- Al3PAs2 (No. 119), (100) surface, 8.0 Å film: PBEsol+D3(BJ) electron affinity 4.18 eV
- claudetite (As2O3) (P21/c), sheet, 2 layers: PBE+D3(BJ) electron affinity 2.03 eV